* free-standing (111) slab of polar orthorhombic (Pca21) Hf0.5Zr0.5O2 with 5 cation layers, polarized along c, alternating planes of hafnium and zirconium, ion pairs added at 1 per 45 Å², F⁻ on the positive face and H⁺ on the negative face: LDA on r2SCAN+rVV10 geometries (remark: not checked against measurements; sensitive to the arrangement of H) vacuum level difference between the polar faces (positive minus negative) 1.14 eV
* free-standing (001) slab of polar orthorhombic (Pca21) ZrO2 with 6 cation layers, polar axis [001], 2 HCl added to each side of the 27 Å² surface cell, positive and negative refer to the as-cut polarization: r2SCAN on r2SCAN+rVV10 geometries (remark: not checked against measurements; the film left that phase as it relaxed, and what it became depends on the search; sensitive to the arrangement of H) vacuum level difference between the polar faces (positive minus negative) -0.01 eV
* free-standing rhombohedral (R3) HfO2(111) slab with 5 cation layers, indexed on a 5.1 × 5.1 × 5.1 Å cell, with 1 × (OH⁻ added on the positive face and H⁺ added on the negative face) per 44 Å² cell, faces named by its polarization as cut: LDA on r2SCAN+rVV10 geometries (remark: not checked against measurements; the film left that phase as it relaxed, and what it became depends on the search; sensitive to the arrangement of H) vacuum level difference between the polar faces (positive minus negative) 0.50 eV
* (0001) slab in vacuum with 6 cation layers cleaved from bulk wurtzite AlN (space group P6_3mc), 2×2 periodicity, ion pairs adsorbed at 3 per 33 Å², NH2⁻ on the positive side and H⁺ on the negative side: HSE06 on r2SCAN+rVV10 geometries (remark: not checked against measurements; sensitive to the arrangement of H) vacuum level difference between the polar faces (positive minus negative) 1.59 eV